DFT results

Task: estimate the G0W0@r2SCAN, with spin-orbit coupling where it matters, averaged at 300 K, over all directions result for InBiSe (Pnma).
Answer: average electron effective mass me* from G0W0 0.14 mₑ

Q: What does G0W0@r2SCAN, with spin-orbit coupling where it matters, averaged at 300 K, over all directions give for ferroelectric lithium tantalate (R3c)?
A: The average electron effective mass me* from G0W0 is 1.53 mₑ.

Q: What does G0W0@r2SCAN, with spin-orbit coupling where it matters, averaged at 300 K, over all directions give for Zn5SeS4 (I-4m2)?
A: The average electron effective mass me* from G0W0 is 0.19 mₑ.

Q: What does G0W0@r2SCAN, with spin-orbit coupling where it matters, averaged at 300 K, over all directions give for GaSbTe (Pnma)?
A: The average electron effective mass me* from G0W0 is 0.239 mₑ.

Q: What does G0W0@r2SCAN, with spin-orbit coupling where it matters, averaged at 300 K, over all directions give for In2Ag2SeS3 (C2)?
A: The average electron effective mass me* from G0W0 is 0.15 mₑ.

Task: estimate the G0W0@r2SCAN, with spin-orbit coupling where it matters, averaged at 300 K, over all directions result for IrSb2 (P21/c).
Answer: average electron effective mass me* from G0W0 0.893 mₑ

Task: estimate the G0W0@r2SCAN, with spin-orbit coupling where it matters, averaged at 300 K, over all directions result for silver metasilicate (P212121).
Answer: average electron effective mass me* from G0W0 0.481 mₑ

Q: What does G0W0@r2SCAN, with spin-orbit coupling where it matters, averaged at 300 K, over all directions give for barium indium niobate (Fm-3m)?
A: The average electron effective mass me* from G0W0 is 2.40 mₑ.

Task: estimate the G0W0@r2SCAN, with spin-orbit coupling where it matters, averaged at 300 K, over all directions result for Ti2K6O7 (P21/c).
Answer: average electron effective mass me* from G0W0 0.64 mₑ

Task: estimate the G0W0@r2SCAN, with spin-orbit coupling where it matters, averaged at 300 K, over all directions result for chalcopyrite SnMgAs2.
Answer: average electron effective mass me* from G0W0 0.101 mₑ

Q: What does G0W0@r2SCAN, with spin-orbit coupling where it matters, averaged at 300 K, over all directions give for TiPb3O5 (P21)?
A: The average electron effective mass me* from G0W0 is 1.283 mₑ.

Q: What does G0W0@r2SCAN, with spin-orbit coupling where it matters, averaged at 300 K, over all directions give for Ge4TeSe3 (R3m)?
A: The average electron effective mass me* from G0W0 is 0.229 mₑ.